Relaxed structures from a DFT study of an N vacancy near the interface of Si3N4 on Si(111)

They can include metastable forms and reference structures, such as a clean host or a free molecule. Learned potentials proposed many of the starting structures, and made any amorphous part.

A periodic cell (H25N82Si172, charge +1), relaxed in r2SCAN:
279
Lattice="11.5491 0 0 0 13.3358 0 -0.9832 0.6514 26.3475" pbc="T T T"
Si 1.595 3.404 0.489
Si 7.404 6.532 0.452
Si 11.125 6.694 0.49
Si 3.6 6.935 0.574
Si 11.209 0.33 0.721
Si 5.256 3.609 0.697
Si 1.792 10.195 0.686
Si 5.669 10.227 0.735
Si 3.476 0.204 0.771
Si 9.315 10.249 0.937
Si 9.323 3.404 1
Si 7.483 0.2 1.143
Si 1.629 5.699 1.186
Si 11.315 9.011 1.282
Si 7.462 8.872 1.389
Si 5.427 5.769 1.525
Si 3.682 9.103 1.477
Si 1.56 12.413 1.492
Si 3.467 2.398 1.573
Si 7.242 2.489 1.607
Si 9.297 5.681 1.597
Si 5.454 12.427 1.552
Si 11.307 2.426 1.713
Si 9.424 12.435 1.801
Si 1.663 5.694 3.669
Si 11.318 9.017 3.73
Si 7.442 8.988 3.794
Si 3.631 9.055 3.83
Si 3.548 2.394 3.917
Si 7.377 2.422 3.945
Si 9.34 5.718 3.934
Si 5.504 5.75 3.888
Si 1.623 12.402 3.864
Si 5.478 12.418 3.892
Si 11.297 2.385 4.023
Si 9.419 12.394 4.081
Si 1.685 7.906 4.54
Si 3.558 4.624 4.634
Si 11.307 4.632 4.65
Si 9.389 7.953 4.624
Si 3.564 11.276 4.612
Si 7.414 11.252 4.602
Si 1.662 1.26 4.746
Si 5.476 1.291 4.715
Si 9.323 1.306 4.75
Si 7.408 4.627 4.713
Si 5.521 7.955 4.678
Si 11.326 11.214 4.687
Si 1.691 7.903 6.931
Si -0.258 4.603 7.016
Si 3.587 4.597 7.019
Si 5.515 7.95 7.029
Si 9.376 7.936 6.986
Si -0.233 11.265 7.025
Si 3.588 11.27 6.955
Si 7.411 11.27 6.977
Si 1.677 1.265 7.092
Si 5.51 1.281 7.063
Si 9.337 1.273 7.099
Si 7.44 4.61 7.054
Si 1.688 10.135 7.719
Si 9.353 10.169 7.711
Si 1.654 3.505 7.843
Si -0.238 6.82 7.755
Si 3.602 6.805 7.798
Si 7.434 6.834 7.788
Si 5.494 10.178 7.798
Si -0.261 13.503 7.847
Si 3.608 13.46 7.804
Si 5.529 3.505 7.857
Si 9.356 3.489 7.858
Si 7.404 13.478 7.869
Si 1.693 10.161 10.043
Si 9.358 10.164 10.032
Si -0.229 6.8 10.101
Si 7.417 6.813 10.134
Si 3.638 13.442 10.138
Si 1.654 3.502 10.217
Si 5.572 3.493 10.24
Si 9.349 3.457 10.232
Si 3.629 6.774 10.165
Si 5.497 10.172 10.162
Si -0.245 13.527 10.22
Si 7.403 13.461 10.264
Si -0.249 9.057 10.717
Si 3.617 2.34 10.824
Si 3.56 9.01 10.845
Si 7.45 9.05 10.823
Si 9.357 5.718 10.852
Si 9.378 12.347 10.887
Si 1.705 12.369 10.89
Si 1.689 5.737 10.997
Si -0.272 2.424 11.101
Si 5.548 5.705 11.094
Si 5.478 12.337 11.125
Si 7.448 2.327 11.155
Si -0.272 9.046 13.008
Si 3.62 2.319 13.119
Si 7.407 9.06 13.136
Si 9.354 5.766 13.167
Si 3.481 9.017 13.163
Si 9.397 12.316 13.21
Si 1.701 12.405 13.234
Si 1.787 5.774 13.384
Si -0.276 2.541 13.527
Si 5.589 5.707 13.533
Si 7.473 2.272 13.629
Si 5.415 12.277 13.574
Si 9.358 8.005 13.854
Si -0.182 11.219 13.89
Si 1.682 1.33 14.015
Si 5.449 8.061 13.979
Si 7.471 11.214 14.034
Si 3.646 4.446 14.08
Si 1.535 8.023 14.076
Si -0.242 4.996 14.159
Si 3.413 11.069 14.232
Si 9.556 1.052 14.27
Si 5.325 1.176 14.334
Si 7.617 4.621 14.3
H 7.666 11.002 15.505
N 9.657 8.181 15.59
N 5.453 8.692 15.596
N 0.173 11.192 15.639
N 1.963 1.426 15.728
N 3.528 3.85 15.688
H 7.11 2.114 15.795
N -0.547 5.841 15.779
N 1.032 8.388 15.816
H 9.399 9.107 15.925
N 3.035 10.367 15.893
N 9.895 13.599 15.851
N 8.062 4.785 16
N 4.79 1.198 16.073
H 6.259 8.39 16.138
H 1.608 0.696 16.349
Si 3.349 2.212 16.306
Si -0.436 7.569 16.28
Si 1.334 10.057 16.34
H -0.328 3.138 16.619
Si 9.696 4.975 16.557
Si -0.519 12.422 16.635
Si 4.393 9.499 16.668
N 7.168 2.217 16.81
N 10.252 3.368 16.806
Si 7.089 3.923 17.246
Si 8.805 13.408 17.192
Si 4.012 4.368 17.276
N 7.095 12.979 17.309
Si 5.956 1.114 17.376
N 5.618 4.603 17.503
H 8.023 7.842 17.457
H 1.989 5.458 17.641
H 3.477 7.479 17.59
H 3.576 12.289 17.623
N 5.323 10.505 17.706
N 9.756 11.968 17.678
N 0.749 13.012 17.709
N 3.255 2.842 17.889
N 3.915 8.361 17.859
N 2.92 5.506 18.04
N 10.756 8.133 18.032
N 9.538 5.792 18.068
N 0.961 10.342 18.058
Si 6.685 11.457 18.091
H 0.477 0.545 18.164
Si 9.166 7.396 18.245
Si 9.635 2.761 18.272
N 9.412 1.084 18.436
N 8.148 3.637 18.636
N 7.971 10.368 18.6
N 3.272 12.005 18.55
Si 1.593 11.874 18.723
H 10.188 5.475 18.782
N 5.13 1.388 19.011
Si 0.05 9.254 19.032
H 0.138 3.603 19.13
Si 9.3 11.37 19.142
Si 4.549 11.046 19.208
Si 3.749 2.515 19.45
N -0.612 2.983 19.408
Si 4.632 8.229 19.411
H 7.343 1.098 19.537
N 5.944 12.018 19.536
Si 3.037 5.532 19.753
Si 8.711 0.746 19.945
H 1.579 1.814 19.907
N 8.372 7.69 19.896
Si 8.186 9.43 19.967
N 10.076 10.013 20.093
Si 7.753 4.258 20.152
N 3.707 7.051 20.2
Si 5.598 13.555 20.171
N 4.03 4.127 20.268
N 6.544 5.486 20.273
N 4.269 9.7 20.303
Si 6.556 7.139 20.388
N 1.131 8.986 20.372
N 1.475 11.95 20.446
N 8.67 12.408 20.36
N 2.41 1.938 20.482
N 1.48 6.122 20.512
H 8.969 7.395 20.684
Si 2.2 7.678 20.832
N 9.246 4.599 20.923
Si 10.353 3.24 20.978
N 9.168 1.892 21.151
N 6.749 3.281 21.205
Si 5.47 4.441 21.204
N 7.317 9.944 21.283
N 4.376 12.985 21.27
Si 1.373 10.475 21.385
N 6.601 0.651 21.567
Si 2.773 12.518 21.609
N 0.294 3.959 21.776
Si 7.757 11.651 21.783
Si 0.618 5.615 21.897
Si 10.19 10.138 21.924
Si 7.598 2.014 21.96
Si 3.809 9.615 22.047
N 6.506 7.405 22.121
Si 2.059 1.942 22.201
N 2.783 10.919 22.283
N 2.725 8.263 22.377
Si 9.398 5.085 22.525
N 10.666 6.278 22.505
N 0.166 10.462 22.541
Si 6.651 8.997 22.602
Si 5.484 13.174 22.584
N 9.122 11.254 22.699
N 5.15 5.02 22.85
N 2.414 13.662 22.776
N 9.583 8.765 22.857
N 6.512 11.916 23.033
H 2.558 5.483 23.1
N 5.112 9.569 23.083
N 0.584 1.942 23.172
N 3.319 2.698 23.227
N 8.023 5.547 23.318
N 1.647 5.908 23.275
N 9.934 3.671 23.411
Si 6.423 6.144 23.369
Si 0.082 3.549 23.479
N 7.799 1.946 23.655
Si 10.465 7.508 23.689
Si 1.964 7.556 23.786
Si 8.898 10.003 23.908
N 4.956 0.609 24.015
Si 3.284 1.089 24.032
Si 4.365 3.873 23.987
N 0.421 8.232 24.149
Si 5.928 10.682 24.108
N 7.285 9.574 24.152
Si 0.222 9.97 24.219
Si 6.351 1.57 24.56
Si 9.107 2.71 24.584
Si 0.571 1.731 24.888
N 5.593 3.029 24.855
Si 8.318 5.733 25.006
H 3.921 7.904 24.973
N 10.217 10.242 24.957
H 2.112 11.142 25.03
N 6.696 6.488 25.139
N 9.662 6.892 25.145
N 0.623 3.508 25.15
H 6.272 3.711 25.193
N 2.954 7.669 25.174
H 4.916 12.287 25.242
N 10.333 1.495 25.338
H 3.263 5.529 25.324
N 1.182 10.841 25.294
N 2.147 1.014 25.378
N 3.829 4.691 25.381
H 10.207 11.168 25.367
N 5.012 11.281 25.389
N 8.508 4.066 25.594
H 7.679 13.373 25.588
H 8.15 11.295 25.841
N 7.068 0.799 25.855

A periodic cell (H25N82Si172, net moment 1 μB), relaxed in r2SCAN:
279
Lattice="11.5491 0 0 0 13.3358 0 -0.9832 0.6514 26.3475" pbc="T T T"
Si 1.617 3.392 0.489
Si 7.437 6.5 0.476
Si 11.151 6.685 0.471
Si 3.624 6.929 0.561
Si 1.792 10.184 0.649
Si 11.228 0.311 0.727
Si 5.278 3.599 0.712
Si 5.695 10.218 0.723
Si 3.492 0.189 0.77
Si 9.326 10.238 0.927
Si 9.354 3.381 1.002
Si 7.496 0.182 1.144
Si 1.653 5.691 1.178
Si 11.324 9.002 1.26
Si 7.479 8.855 1.39
Si 5.445 5.761 1.533
Si 3.691 9.103 1.45
Si 1.576 12.395 1.49
Si 3.486 2.383 1.575
Si 7.266 2.475 1.607
Si 9.336 5.662 1.603
Si 5.468 12.414 1.555
Si 11.334 2.409 1.719
Si 9.438 12.421 1.803
Si 1.68 5.691 3.665
Si 11.332 9.015 3.716
Si 7.455 8.982 3.793
Si 3.643 9.054 3.811
Si 3.562 2.388 3.919
Si 7.394 2.417 3.945
Si 5.517 5.747 3.893
Si 9.363 5.711 3.937
Si 1.637 12.395 3.862
Si 5.49 12.412 3.894
Si 11.313 2.379 4.028
Si 9.432 12.39 4.083
Si 1.699 7.905 4.534
Si 3.571 4.619 4.637
Si 9.405 7.95 4.62
Si 7.427 11.248 4.604
Si 3.576 11.271 4.611
Si 5.49 1.288 4.716
Si 7.424 4.623 4.714
Si 11.327 4.627 4.655
Si 5.529 7.955 4.677
Si 11.339 11.209 4.685
Si 1.676 1.254 4.751
Si 9.337 1.302 4.754
Si 1.7 7.906 6.929
Si -0.247 4.604 7.021
Si 3.593 4.597 7.024
Si 9.386 7.938 6.983
Si 5.52 7.952 7.029
Si -0.224 11.267 7.023
Si 3.597 11.272 6.954
Si 7.419 11.273 6.978
Si 1.685 1.266 7.096
Si 5.518 1.283 7.065
Si 9.345 1.276 7.103
Si 7.449 4.611 7.056
Si 1.697 10.139 7.719
Si 9.362 10.172 7.71
Si -0.229 6.822 7.758
Si 3.607 6.806 7.802
Si 7.442 6.837 7.788
Si 5.5 10.182 7.8
Si 3.616 13.463 7.808
Si 1.66 3.506 7.854
Si 5.536 3.507 7.864
Si 9.364 3.493 7.866
Si -0.254 13.506 7.851
Si 7.411 13.482 7.874
Si 1.698 10.172 10.042
Si 9.365 10.173 10.03
Si -0.226 6.808 10.105
Si 7.423 6.821 10.135
Si 3.638 13.452 10.142
Si 1.651 3.509 10.229
Si 5.574 3.501 10.25
Si 9.351 3.467 10.242
Si 3.628 6.777 10.171
Si 5.499 10.181 10.163
Si -0.245 13.539 10.224
Si 7.405 13.472 10.269
Si -0.241 9.067 10.715
Si 3.615 2.349 10.835
Si 3.561 9.015 10.842
Si 7.455 9.061 10.816
Si 9.361 5.728 10.867
Si 1.704 12.381 10.896
Si 9.38 12.356 10.889
Si 1.685 5.745 11.013
Si -0.275 2.433 11.122
Si 5.552 5.716 11.101
Si 5.478 12.348 11.128
Si 7.45 2.338 11.17
Si -0.267 9.065 13.003
Si 3.607 2.339 13.13
Si 7.409 9.08 13.126
Si 9.354 5.792 13.185
Si 3.47 9.025 13.157
Si 9.392 12.329 13.211
Si 1.689 12.43 13.239
Si 1.77 5.789 13.404
Si 5.593 5.729 13.542
Si 7.472 2.29 13.648
Si -0.295 2.56 13.556
Si 5.405 12.296 13.574
Si 9.364 8.037 13.853
Si -0.189 11.234 13.895
Si 1.667 1.355 14.036
Si 5.451 8.089 13.969
Si 7.461 11.232 14.027
Si 3.644 4.473 14.081
Si 1.525 8.038 14.093
Si -0.26 5.024 14.21
Si 3.399 11.084 14.211
Si 9.545 1.052 14.296
Si 5.312 1.198 14.34
Si 7.624 4.649 14.328
H 7.658 11.015 15.494
N 9.664 8.229 15.572
N 5.462 8.746 15.571
N 0.16 11.196 15.636
N 1.945 1.464 15.747
N 3.537 3.885 15.69
H 7.067 2.199 15.788
N -0.567 5.873 15.821
N 1.025 8.401 15.819
H 9.368 9.135 15.927
N 3.018 10.377 15.851
N 9.871 13.577 15.858
N 8.063 4.83 16.024
N 4.767 1.23 16.069
H 6.256 8.433 16.128
Si 3.337 2.251 16.315
Si -0.458 7.612 16.317
Si 1.334 10.072 16.337
H 1.538 0.777 16.388
Si 9.682 5.026 16.63
Si 4.385 9.546 16.639
H -0.33 3.201 16.667
Si -0.57 12.38 16.662
N 7.121 2.298 16.801
N 10.245 3.409 16.851
N 7.062 13.053 17.243
Si 8.79 13.363 17.197
Si 7.081 3.978 17.266
Si 4.021 4.415 17.275
Si 5.942 1.173 17.367
H 8.066 7.862 17.417
N 5.619 4.681 17.522
H 3.545 7.519 17.621
N 5.233 10.656 17.618
H 3.521 12.383 17.588
H 1.996 5.478 17.691
N 9.684 11.909 17.678
N 0.668 13.034 17.727
N 3.257 2.892 17.892
N 3.993 8.407 17.852
N 2.944 5.555 18.042
N 10.754 8.18 18.039
N 1.001 10.367 18.033
Si 6.628 11.555 18.004
N 9.498 5.854 18.134
H 0.328 0.532 18.202
Si 9.621 2.736 18.287
Si 9.142 7.48 18.33
N 9.381 1.057 18.431
N 7.835 10.384 18.504
N 3.224 12.125 18.525
N 8.148 3.635 18.646
Si 1.558 11.912 18.715
H 10.081 5.493 18.882
N 5.127 1.441 19.009
Si 0.063 9.318 19.044
H 0.129 3.554 19.146
Si 9.231 11.192 19.139
Si 4.487 11.14 19.167
N -0.608 2.917 19.421
Si 4.726 8.345 19.41
H 7.332 1.065 19.543
Si 3.755 2.554 19.451
N 5.903 12.084 19.47
Si 7.081 9.314 19.592
Si 3.111 5.582 19.753
Si 8.694 0.665 19.942
H 1.619 1.754 19.911
N 8.222 7.825 19.868
N 10.332 10.132 20.008
Si 7.782 4.225 20.174
N 3.781 7.117 20.162
Si 5.581 13.594 20.164
N 4.059 4.147 20.282
N 6.568 5.442 20.302
N 1.195 8.991 20.345
N 4.221 9.79 20.298
N 8.589 12.322 20.309
N 1.492 11.963 20.443
N 2.432 1.963 20.486
N 1.566 6.124 20.532
Si 6.629 7.058 20.531
H 8.803 7.998 20.698
Si 2.256 7.704 20.81
N 9.281 4.547 20.932
Si 10.37 3.175 20.998
N 9.171 1.823 21.149
N 6.784 3.265 21.236
Si 5.494 4.406 21.237
N 7.151 9.901 21.204
N 4.37 12.955 21.256
Si 1.357 10.48 21.366
N 6.55 0.686 21.565
Si 2.765 12.512 21.607
Si 7.723 11.522 21.691
N 0.345 3.923 21.774
Si 10.204 10.073 21.777
Si 0.686 5.583 21.896
Si 7.611 1.975 21.967
Si 3.785 9.654 22.056
Si 2.069 1.953 22.2
N 6.509 7.355 22.226
N 2.742 10.932 22.319
N 2.752 8.261 22.373
Si 9.43 5.051 22.524
N -0.822 6.204 22.53
N 0.142 10.424 22.509
Si 6.589 8.982 22.584
N 9.102 11.137 22.576
Si 5.487 13.147 22.563
N 9.601 8.68 22.763
N 2.42 13.668 22.766
N 5.181 4.979 22.886
N 6.535 11.902 22.995
H 2.632 5.501 23.089
N 5.071 9.568 23.114
N 0.597 1.923 23.182
N 3.331 2.687 23.242
N 8.058 5.507 23.335
N 1.708 5.888 23.28
N 9.955 3.617 23.394
Si 6.452 6.092 23.432
Si 0.106 3.532 23.479
N 7.813 1.911 23.665
Si 10.494 7.472 23.654
Si 1.989 7.549 23.77
Si 8.909 9.917 23.791
Si 3.296 1.07 24.024
Si 4.382 3.844 24.009
N 4.962 13.908 24.009
N 0.437 8.211 24.132
N 7.291 9.552 24.101
Si 5.954 10.684 24.086
Si 0.201 9.949 24.171
Si 6.359 1.527 24.557
Si 9.13 2.671 24.579
Si 0.587 1.711 24.891
N 5.599 2.981 24.88
N 10.181 10.178 24.896
Si 8.368 5.697 25.016
H 3.918 7.994 24.962
H 2.043 11.196 24.963
N 9.693 6.873 25.135
N 0.636 3.491 25.157
H 6.279 3.659 25.22
N 6.739 6.43 25.185
N 2.978 7.666 25.167
H 4.966 12.291 25.241
N 10.354 1.466 25.345
H 3.335 5.543 25.326
N 1.143 10.839 25.259
H 10.142 11.106 25.299
N 2.162 0.993 25.38
N 3.86 4.68 25.399
N 5.076 11.288 25.394
N 8.556 4.03 25.6
H 7.673 13.321 25.597
H 8.151 11.285 25.84
N 7.07 0.755 25.857

A periodic cell (H25N82Si172, charge +3), relaxed in r2SCAN:
279
Lattice="11.5491 0 0 0 13.3358 0 -0.9832 0.6514 26.3475" pbc="T T T"
Si 7.411 6.522 0.437
Si 1.598 3.403 0.474
Si 11.126 6.69 0.474
Si 3.601 6.933 0.561
Si 11.202 0.329 0.711
Si 5.254 3.611 0.674
Si 1.797 10.188 0.671
Si 5.675 10.229 0.728
Si 3.471 0.203 0.761
Si 9.317 10.25 0.929
Si 9.321 3.401 0.996
Si 7.483 0.199 1.138
Si 1.638 5.699 1.183
Si 11.322 9.012 1.264
Si 7.473 8.87 1.389
Si 5.442 5.771 1.52
Si 3.698 9.105 1.475
Si 1.565 12.414 1.495
Si 3.478 2.402 1.568
Si 7.246 2.491 1.612
Si 9.312 5.684 1.6
Si 5.457 12.432 1.552
Si 11.322 2.431 1.709
Si 9.43 12.435 1.796
Si 1.662 5.693 3.659
Si 11.319 9.015 3.713
Si 7.444 8.987 3.785
Si 3.631 9.053 3.822
Si 3.549 2.393 3.907
Si 7.375 2.425 3.943
Si 9.339 5.721 3.93
Si 5.504 5.751 3.877
Si 1.62 12.4 3.859
Si 5.475 12.419 3.887
Si 11.294 2.385 4.014
Si 9.418 12.394 4.074
Si 1.691 7.907 4.539
Si 3.565 4.629 4.632
Si 9.399 7.96 4.625
Si 3.569 11.279 4.616
Si 7.42 11.253 4.604
Si 1.669 1.263 4.744
Si 5.483 1.294 4.72
Si 7.414 4.633 4.715
Si 11.315 4.637 4.651
Si 5.529 7.96 4.678
Si 11.332 11.211 4.685
Si 9.327 1.308 4.752
Si 1.69 7.9 6.925
Si -0.26 4.602 7.012
Si 3.585 4.595 7.012
Si 5.514 7.949 7.023
Si 9.374 7.936 6.981
Si -0.235 11.264 7.019
Si 3.586 11.267 6.955
Si 7.407 11.271 6.973
Si 1.675 1.264 7.084
Si 5.507 1.28 7.062
Si 9.335 1.272 7.096
Si 7.438 4.61 7.051
Si 1.694 10.134 7.723
Si 9.358 10.172 7.716
Si 1.658 3.507 7.846
Si -0.232 6.823 7.758
Si 3.608 6.808 7.8
Si 7.44 6.836 7.793
Si 5.5 10.18 7.805
Si -0.256 13.503 7.85
Si 3.614 13.462 7.809
Si 5.533 3.508 7.862
Si 9.361 3.491 7.862
Si 7.409 13.479 7.877
Si 1.691 10.159 10.042
Si 9.354 10.164 10.033
Si -0.232 6.798 10.099
Si 7.412 6.811 10.133
Si 3.636 13.438 10.138
Si 1.649 3.501 10.215
Si 5.57 3.491 10.239
Si 9.345 3.453 10.231
Si 3.627 6.77 10.161
Si 5.493 10.171 10.164
Si -0.247 13.528 10.218
Si 7.398 13.459 10.266
Si -0.244 9.059 10.724
Si 3.62 2.341 10.831
Si 7.456 9.049 10.831
Si 9.361 5.718 10.858
Si 3.564 9.008 10.854
Si 1.709 12.368 10.896
Si 9.384 12.35 10.898
Si 1.692 5.739 11.001
Si -0.268 2.425 11.11
Si 5.551 5.706 11.103
Si 5.481 12.336 11.135
Si 7.452 2.328 11.165
Si -0.281 9.048 13.01
Si 3.614 2.313 13.121
Si 7.4 9.057 13.139
Si 9.343 5.761 13.168
Si 3.472 9.014 13.169
Si 9.39 12.313 13.216
Si 1.7 12.399 13.234
Si 1.781 5.778 13.381
Si -0.28 2.543 13.529
Si 5.582 5.705 13.535
Si 7.467 2.267 13.629
Si 5.409 12.272 13.576
Si 9.361 8.005 13.862
Si -0.178 11.222 13.902
Si 1.685 1.325 14.024
Si 5.449 8.065 13.989
Si 7.473 11.211 14.044
Si 3.648 4.442 14.088
Si 1.533 8.03 14.092
Si -0.242 5.009 14.174
Si 3.415 11.067 14.246
Si 9.564 1.052 14.286
Si 5.327 1.176 14.345
Si 7.619 4.622 14.312
H 7.668 11.002 15.512
N 9.66 8.18 15.589
N 5.458 8.698 15.599
N 0.176 11.195 15.642
N 1.965 1.417 15.73
N 3.523 3.847 15.689
H 7.104 2.114 15.795
N -0.545 5.841 15.783
N 1.031 8.391 15.819
H 9.384 9.095 15.937
N 3.037 10.366 15.893
N 9.896 13.597 15.854
N 8.064 4.785 16.002
N 4.791 1.198 16.072
H 6.266 8.401 16.141
Si 3.348 2.209 16.313
Si -0.437 7.572 16.294
H 1.596 0.701 16.361
Si 1.335 10.06 16.351
H -0.322 3.145 16.634
Si 9.698 4.972 16.566
Si -0.517 12.422 16.647
Si 4.395 9.499 16.679
N 7.166 2.218 16.808
N 10.249 3.361 16.794
Si 7.085 3.922 17.249
Si 8.802 13.402 17.196
Si 4.008 4.369 17.28
N 7.092 12.977 17.308
Si 5.957 1.112 17.383
N 5.616 4.607 17.492
H 8.032 7.833 17.457
H 1.983 5.454 17.644
H 3.473 7.476 17.593
H 3.578 12.295 17.628
N 5.322 10.505 17.71
N 9.754 11.964 17.677
N 0.749 13.018 17.715
N 3.255 2.842 17.89
N 3.913 8.359 17.86
N 2.916 5.506 18.039
N 10.757 8.132 18.034
N 9.547 5.787 18.074
N 0.958 10.345 18.06
Si 6.684 11.456 18.097
H 0.466 0.544 18.176
Si 9.631 2.757 18.265
Si 9.168 7.39 18.257
N 9.411 1.081 18.434
N 8.146 3.636 18.632
N 7.97 10.365 18.6
N 3.272 12.005 18.552
Si 1.594 11.877 18.729
H 10.186 5.463 18.794
N 5.13 1.387 19.011
Si 0.048 9.255 19.037
H 0.14 3.602 19.115
Si 9.3 11.366 19.144
Si 4.547 11.046 19.213
N -0.612 2.985 19.394
Si 4.63 8.229 19.413
H 7.345 1.097 19.539
Si 3.747 2.513 19.453
N 5.944 12.017 19.54
Si 3.035 5.531 19.753
Si 8.713 0.744 19.947
H 1.578 1.807 19.905
N 8.372 7.688 19.9
Si 8.181 9.428 19.968
Si 7.751 4.257 20.15
N 10.078 10.011 20.092
N 3.708 7.049 20.201
Si 5.598 13.555 20.174
N 4.027 4.125 20.265
N 6.543 5.484 20.269
N 4.267 9.699 20.305
Si 6.553 7.137 20.386
N 1.132 8.987 20.374
N 1.474 11.95 20.45
N 8.672 12.406 20.361
N 2.408 1.934 20.481
N 1.479 6.121 20.509
H 8.966 7.396 20.692
Si 2.2 7.678 20.831
N 9.247 4.595 20.918
Si 10.354 3.238 20.964
N 9.171 1.892 21.15
N 6.748 3.279 21.201
Si 5.468 4.438 21.198
N 7.316 9.944 21.286
N 4.376 12.987 21.274
Si 1.374 10.475 21.386
N 6.604 0.648 21.57
Si 2.773 12.517 21.611
N 0.289 3.956 21.771
Si 7.756 11.652 21.784
Si 0.616 5.614 21.89
Si 10.189 10.138 21.922
Si 7.599 2.014 21.956
Si 3.808 9.615 22.049
N 6.503 7.403 22.119
Si 2.056 1.939 22.197
N 2.783 10.918 22.287
N 2.723 8.261 22.378
Si 9.398 5.083 22.518
N 10.665 6.277 22.5
N 0.165 10.461 22.541
Si 6.649 8.995 22.602
Si 5.485 13.173 22.585
N 9.122 11.253 22.701
N 5.15 5.015 22.847
N 2.411 13.661 22.778
N 9.582 8.764 22.857
N 6.513 11.916 23.037
H 2.554 5.483 23.093
N 5.11 9.565 23.088
N 0.581 1.942 23.17
N 3.315 2.697 23.227
N 8.021 5.543 23.312
N 1.643 5.904 23.275
N 9.934 3.68 23.421
Si 6.421 6.141 23.358
Si 0.08 3.55 23.472
N 7.793 1.956 23.655
Si 10.464 7.507 23.68
Si 1.959 7.553 23.779
Si 8.897 10.001 23.905
N 4.957 0.61 24.019
Si 3.285 1.09 24.027
Si 4.361 3.874 23.979
Si 5.93 10.681 24.107
N 0.418 8.23 24.155
N 7.285 9.571 24.156
Si 0.218 9.967 24.213
Si 6.346 1.577 24.559
Si 9.101 2.714 24.579
Si 0.57 1.73 24.881
N 5.583 3.034 24.868
Si 8.318 5.73 24.993
H 3.912 7.932 24.965
N 10.215 10.244 24.962
H 2.104 11.157 25.013
N 0.624 3.507 25.148
N 6.696 6.484 25.136
N 9.661 6.888 25.142
H 6.27 3.718 25.185
N 2.952 7.67 25.171
H 4.913 12.287 25.236
N 10.331 1.498 25.34
H 3.267 5.546 25.309
N 1.185 10.838 25.29
H 10.207 11.185 25.34
N 2.144 1.014 25.377
N 3.821 4.701 25.372
N 5.017 11.283 25.39
N 8.503 4.068 25.599
H 7.673 13.379 25.581
H 8.143 11.299 25.839
N 7.069 0.808 25.855
